rev-vdW-DF2 gives cyclo[CCHCHCHCH]* isomerization to CHCHCHCHC* over Si-terminated PtSi(011) (indexed with b < a < c) (remark: this method missed its lab check) an energy barrier for the surface reaction from the adsorbed initial state of 2.10 eV. HSE06 (partly with r²SCAN force constants) + T-matrix and Boltzmann transport predicts that interstitial Na in diamond-cubic Ge in Fd-3m (charge +1, no free-carrier scattering) (remark: the same calculation in r2SCAN missed its lab check on dopants that give free carriers) has a κL at 300 K with 1 × 10¹⁷ defects/cm³ of 66.5 W/(m·K), a κ_lat(300 K) at a defect concentration of 1×10¹⁸ cm⁻³ of 66.2 W/(m·K), a phonon thermal conductivity at 300 K and a defect density of 1 × 10¹⁹ cm⁻³ of 63.9 W/(m·K), a 300 K lattice thermal conductivity at a defect density of 1E20 cm-3 of 51.7 W/(m·K) and a κL at 300 K with 1 × 10²¹ defects/cm³ of 31.0 W/(m·K). RPBE//rev-vdW-DF2 predicts that Br adsorbed on the Al-terminated γ-TiAl(110) surface (remark: the same calculation in rev-vdW-DF2 missed its lab check on binding energies) has a harmonic free energy of adsorption at 10 Pa and 200 °C of -1.76 eV, a harmonic free energy of adsorption at 10 Pa and 300 °C of -1.56 eV and a harmonic free energy of adsorption at 10 Pa and 400 °C of -1.36 eV. ωB97M-V/SMD//B3LYP-D4 predicts that Mo–O bond cleavage in MoO2(OH)-OMoO2OH (a cluster model of MoO3) by F⁻ in aqueous solution (3 further explicit waters, etchant at 1 mol/L, a path on which the metal first binds the new group) (remark: this method missed its lab check; the change with temperature is unreliable; the vibrations don't confirm a saddle; the metal has fewer neighbors than in many solids, so may react far more easily than its film; the metal may hold too few waters; ωB97M-V's barriers on metals are below measured ones; forms with a further bridge, which can be much lower, were left out) has an effective activation Gibbs energy at 80 °C (maximum rise above the lowest preceding minimum, reactants included) of 28.6 kJ mol⁻¹ and a lg(k/s⁻¹) per bond from Eyring theory at 80 °C and c(etchant) = 1 mol/L of 8.6. DFT (r2SCAN) predicts that substitutional P on the N site at a pure-edge threading dislocation (b = a) in gallium nitride (GaN) in P63mc (Burgers vector 1/3⟨11-20⟩, line along [0001], glide plane (1-100), core structure: 5/7 ring, one defect per 10.4 Å of line) (remark: not checked against measurements) has a core-site defect level (+1/0) above bulk Ev of 1.20 eV. DFT (r2SCAN) gives a tungsten divacancy (V_W–V_W) in 2H-tungsten disulfide in P63/mmc (2H polytype, at the measured lattice, charge 0, atom: S with 2 S at 2.10 to 2.57 Å and 2 W at 2.31 to 2.83 Å, part of the defect) a ground-state q_Bader(S) of -0.15 e. ωB97M-V/SMD//B3LYP-D4 with 12 explicit outer waters plus a DLPNO-CCSD(T) correction found without them predicts that the aqueous equilibrium [VO(OH)3] + Cl⁻ + H2O + H⁺ ⇌ [VO2Cl(H2O)3] (remark: not checked against measurements, and ωB97M-V/SMD's mean absolute error on binding constants is 1.8 log units; a large T1 diagnostic) has a base-10 logarithm of the equilibrium constant at 25 °C of 6.8. LAK with a full core hole on r²SCAN geometries predicts that the mean spectrum of 8 random O atoms in amorphous indium gallium oxide with an atomic In:Ga ratio of 3:1 (defect-free, quenched sample 1, 1 eV broadening, energy scale calibrated to ZnO's measured peak) (remark: such values missed their lab check; a learned potential made the glass) has an onset energy of the oxygen K-edge NEXAFS spectrum at the 0.25 Mb level of 531.91 eV, an E_centroid (O K-edge XAS, 528–548 eV) of 538.40 eV, an O K-edge XAS peak position (1st of 2 peaks) of 533.8 eV and an O K-edge absorption peak energy (2nd of 2 peaks) of 538.3 eV. r²SCAN+rVV10 gives a Si atom (in C6H18N3Si; bonded to 3 N, and to 2 Rh of the surface) of reacted SiH(NMe2)3 (split into C6H18N3Si (on Rh) and H (on Rh)) on bare Rh(111) (coverage 1.01 per nm²) (remark: other products may be lower) a shortest Si–N bond length of 1.73 angstrom, a largest bonded Si–N distance of 1.83 angstrom, a distance from Si to the nearest surface Rh atom of 2.30 angstrom, a maximum bond length r_max(Si–Rh_surf) of 2.64 angstrom and a perpendicular height above the outermost heavy atom of the adsorbate-free substrate of 2.1 angstrom. r²SCAN+rVV10 predicts that a coherent epitaxial V film on Au(111) has a lesser of the two principal misfit strains, relative to the layer's own bcc (110) (positive if stretched) of -2.5 %, a higher principal coherency strain in the film, against its own bcc (110) (positive if tensile) of 19.4 % and an in-plane misfit strain with respect to fcc (111) of the same atomic volume (positive in tension) of 9.4 %. transition-state theory on ωB97M-V//r²SCAN+rVV10 predicts that the reaction N-H* + HfCl4 → N-HfCl3* + HCl at a full inhibitor layer of methanesulfonic acid (bound by MeSO3H + NH2* → CH3SO3* + NH3; 3.4 per nm²), less one molecule per cell, on amorphous Si3N4 surface with 4.3 NH2 nm⁻² and 4.3 NH nm⁻² (1.16 nm² cell, gas at 10 Pa) (remark: not checked against measurements; an unconfirmed saddle; its edge-sharing tetrahedra may be unusually reactive; one patch of a glass that a learned potential made; the slab has a lower form; with estimated vibrations) has a log10 of the net turnover frequency in s⁻¹ at 150 °C, neglecting competing reactions of -1.1, a log10 of the net turnover frequency in s⁻¹ at 250 °C, neglecting competing reactions of 0.6 and a log10 of the net turnover frequency in s⁻¹ at 350 °C, neglecting competing reactions of 0.4. r²SCAN+rVV10 predicts that the reaction O-H* + O-Zr(NMe2)3* → (O)2Zr(NMe2)2* + HNMe2 (later ligand exchange; following O-H* + Zr(NMe2)4 → O-Zr(NMe2)3* + HNMe2; the grafted Zr is bonded to one O and two OH of the surface) on hydroxylated α-Al2O3(0001), with 15.3 bridging OH per nm² (1.37 nm² cell) has a Bader charge of reacting Zr (TS) of 2.55 e and a Bader charge of reacting N (TS) of -1.21 e. RPBE//rev-vdW-DF2 gives the reaction SiCl* + H* → HCl* + Si* on Si-terminated NiSi2(111) an activation barrier with respect to the separately adsorbed reactants of 1.28 eV. HSE06-D3(BJ)//r²SCAN+rVV10 gives the reaction O-H* + Hf(NMe2)4 → O-Hf(NMe2)3* + HNMe2 (Hf(NMe2)4 = tetrakis(dimethylamido)hafnium) at a full inhibitor layer of aniline (bound by aniline + OH* → C6H6N* + H2O; 4.2 per nm²) on amorphous HfO2 with 6.7 OH per nm² (1.19 nm² cell) (remark: not checked against measurements; a surface atom is drawn up, over an unknown barrier; one patch of a glass that a learned potential made) a ΔE_rxn (separated reactants → adsorbed products) of 0.19 eV and a reaction energy from the separated reactants to the separated products of 0.53 eV. scalar-relativistic LDA gives a pair of neutral Mg and Nb atoms in vacuum (lowest electronic state found, head-on collision, by centre-of-mass energy) (remark: not checked against measurements) a distance of closest approach at 1 eV of 2.035 angstrom, a distance of closest approach at 3 eV of 1.857 angstrom, a distance of closest approach at 10 eV of 1.568 angstrom, a distance of closest approach at 30 eV of 1.285 angstrom, a distance of closest approach at 100 eV of 0.986 angstrom and a distance of closest approach at 300 eV of 0.717 angstrom. DFT (PBEsol) gives hydrogen displaced off-center from the silicon lattice site in tantalum disilicide (TaSi2) in P6222 (remark: not checked against measurements) a defect formation energy relative to the lowest-energy H site at the Ta-rich limit where a native defect becomes spontaneous of 0.06 eV, a defect formation energy relative to the lowest-energy H site at the Si-rich limit where a native defect becomes spontaneous of 2.65 eV and a formation energy above that of the most favorable H site, for chemical potentials at the middle of their allowed range of 1.10 eV. r²SCAN+rVV10 gives HfCp(NMe2)3 adsorbed on bare bixbyite In2O3(111) (coverage 0.56 per nm², intact) an adsorption-induced deformation energy of the surface of 0.55 eV, an adsorbate distortion energy of 1.94 eV, an interaction energy between the distorted adsorbate and distorted surface of -5.19 eV and a nonlocal vdW term of the adsorption energy of -1.12 eV. ωB97M-V//ωB97X-D3(BJ) gives the gas-phase dissociation Ru(dmae)2 → Ru(dmae) + dmae (dmae: 2-dimethylaminoethoxo) (remark: not checked against measurements; a ground state's spin is unsure) a bond dissociation energy D_0 of 5.14 eV. r²SCAN+rVV10 on rev-vdW-DF2 geometries gives an ordered monolayer of the thiol C6H6S (R-SH → RS* + ½ H2, R = phenyl) on unmodified molybdenum (110) (4.77 molecules per nm², 2 per cell) (remark: this kind of calculation missed its lab check; such changes were mostly too negative) an overlayer-induced change in work function ΔW of -1.80 eV. HSE06 on r²SCAN geometries predicts that a Zn atom (bonded to 4 O; 3.73 Å from the defect) at an O vacancy holding one H (charge +1; as H on metal; the missing O was bonded to 2 Ga and 1 Zn; nearest metals Ga at 1.8 Å, Ga at 2.0 Å, Zn at 2.7 Å, Zn at 2.9 Å and Zn at 3.2 Å) in InGaZnO4 (amorphous, quench rate = 3 K/ps) (remark: such values missed their lab check; a learned potential made the glass) has a ⁶⁷Zn quadrupole coupling constant (C_Q) of -22.9 MHz. r²SCAN+rVV10 gives an O atom (bonded to H and C) of intact adsorbed HCOOH on Cu(111) (clean surface) (coverage 1.14 per nm²) an O–H bond length of 1.00 angstrom, an O–C bond length of 1.31 angstrom and a perpendicular height above the outermost heavy atom of the adsorbate-free substrate of 3.0 angstrom. ωB97X-D3(BJ) predicts that the homogeneous gas-phase protolytic reaction between Zn(C2H5)2 and HCl producing Zn(C2H5)Cl and C2H6 has an entropy of activation at 298 K and 1 bar (singlet pathway, from separated reactants) of -138.3 J/(mol K) and a zero-point energy correction to the activation enthalpy from separated reactants (singlet pathway) of 0.1 kJ mol⁻¹. DD-PBE0 predicts that interstitial oxygen in amorphous indium gallium zinc oxide (In:Ga:Zn = 3:1:2) (at a site where it rests at charge 0 as a peroxide ion, with O bonded to Ga at 1.95 Å, Zn at 2.38 Å, and O bonded to Zn at 1.98 Å, In at 2.40 Å, In at 2.50 Å, Fermi level at the conduction band minimum, against ½O2) (remark: a learned potential made the glass; not checked against measurements, and a related check on crystals missed; one site in one model) has a defect formation energy, q = 0 of 0.53 eV. r²SCAN-D4//ωB97X-D3(BJ) gives the gas-phase ion-pair formation e⁻ + MoCp(CO)2 → MoCp(CO)⁻ + CO⁺ + e⁻ (remark: not checked against measurements; a ground state's spin is unsure) a thermodynamic energy threshold E_thr at 0 K of 15.30 eV. LAK on r²SCAN geometries predicts that an O atom (neighbours Ga at 1.84 Å (which has 5 O), Zn at 1.99 Å (4 O), In at 2.20 Å (6 O), In at 2.52 Å (6 O); 3.57 Å from the defect) at interstitial H (charge -1; as H on metal; nearest metals Ga at 1.6 Å, Ga at 2.2 Å, Ga at 3.2 Å, Ga at 3.3 Å and In at 3.4 Å) in amorphous In-Ga-Zn-O (In:Ga:Zn = 1:4:1) (remark: such values missed their lab check; a learned potential made the glass; usually not the lowest form at this charge; includes a lasting rearrangement of the glass) has a ¹⁷O quadrupolar coupling constant C_Q of -3.48 MHz and an asymmetry ηQ of the quadrupole coupling tensor of 0.18. transition-state theory on optB88-vdW//r²SCAN+rVV10 (no better than guessing on published processes) gives the initial uptake of HfCl4 after the inhibitor ethanol (100 Pa; a full layer wherever it stays) on bare C54-TiSi2(001) versus amorphous SiO2 with 4.1 OH per nm² (precursor at 10 Pa) (remark: r2SCAN+rVV10 missed its lab check on sticking probabilities; first steps on ideal surfaces, not a film's selectivity; one patch of a glass that a learned potential made; the limits are for a further step that takes 1 s or no time; the slab has a lower form; this approach missed its lab check on selectivity; uptake on TiSi2(001) is rough) a lower limit of the base-10 logarithm of the rate of uptake on TiSi2(001) relative to that on SiO2 at 150 °C of -22.0, a lower limit of the base-10 logarithm of the rate of uptake on TiSi2(001) relative to that on SiO2 at 250 °C of -21.2, a lower limit of the base-10 logarithm of the rate of uptake on TiSi2(001) relative to that on SiO2 at 350 °C of -20.5, an upper estimate of the log10 relative uptake rate, TiSi2 (001) versus SiO2, at 150 °C of -9.0, an upper estimate of the log10 relative uptake rate, TiSi2 (001) versus SiO2, at 250 °C of -8.1 and an upper estimate of the log10 relative uptake rate, TiSi2 (001) versus SiO2, at 350 °C of -7.4. optB88-vdW//rev-vdW-DF2 gives H2 adsorbed on Ru(0001) with a precoverage of 2.0 CH2CHCHCH2 nm⁻² (1.02 nm² cell) (remark: the same calculation in rev-vdW-DF2 missed its lab check on clean surfaces; an adsorbed state may be short-lived) an adsorption energy, with more negative values meaning stronger binding of -0.37 eV. B2GP-PLYP-D3(BJ)//ωB97X-D3(BJ) predicts that the gas-phase dissociation LaCl2(NEtMe) → LaCl(NEtMe) + Cl (remark: not checked against measurements) has a bond dissociation energy D_0 of 5.41 eV. RPBE on rescaled r²SCAN geometries predicts that a free-standing (100) slab, 1.02 nm thick, of scandium trialuminide (Al3Sc) in Pm-3m (5 atomic layers, both faces Al-terminated, with 6 O atoms/nm² adsorbed in an ordered layer on the top face, 300 K, current along [011]) (remark: not checked against measurements) has a ballistic conductance per width G/W at -0.2 eV relative to the Fermi level of 4.16 G₀/nm, a ballistic conductance per width G/W at -0.1 eV relative to the Fermi level of 4.88 G₀/nm, a ballistic conductance per width G/W at +0.1 eV relative to the Fermi level of 6.02 G₀/nm and a ballistic conductance per width G/W at +0.2 eV relative to the Fermi level of 5.80 G₀/nm. r²SCAN-D4//ωB97X-D3(BJ) gives dissociative electron capture by gaseous IrHCl to give IrH⁻ and atomic chlorine (remark: not checked against measurements) a thermodynamic energy threshold E_thr at 0 K of 2.18 eV. CCSD(T)//ωB97X-D3(BJ) predicts that the gas-phase dissociative ionization e⁻ + SiMe2I → SiMe2⁺ + I + 2 e⁻ (remark: not checked against measurements) has a thermodynamic energy threshold E_thr at 0 K of 10.09 eV. rev-vdW-DF2 on r²SCAN+rVV10 geometries gives the reaction Si-O + HCl → Si-Cl + H-O of one molecule with one Si-O bond in organosilicate glass (SiCOH) with two methyl groups to three Si (modelled as Si27C18O45H54) (at one 1.62 Å bond picked as typical, with the attacked Si bonded to 3 O and 1 C, and the leaving O to 2 Si at an angle of 150° to the bond) (remark: barely checked against measurements; the glass is a bond-switching model; probably about 0.2 eV too low, to judge by coupled cluster on molecules) a relative TS energy ΔETS (w.r.t. the gas-phase reactant and guest-free glass) of 1.25 eV and an activation energy Ea from the lowest-energy pre-reaction state at the bond of 1.61 eV.